DFT results

polar Pca2₁ phase of Hf0.5Zr0.5O2 with 6.25 cat.% Er and compensating vacancies on 1.56% of O sites, Hf15Zr15Er2O63 SQS supercell, one configuration, matched to the polar phase's (111) plane at -2% biaxial strain, own lowest-energy orientation
functional: r²SCAN+rVV10
mean Bader charge of Er: 2.19 e
mean Bader charge of Hf: 2.72 e
mean Bader charge of Zr: 2.68 e
mean Bader charge of O: -1.36 e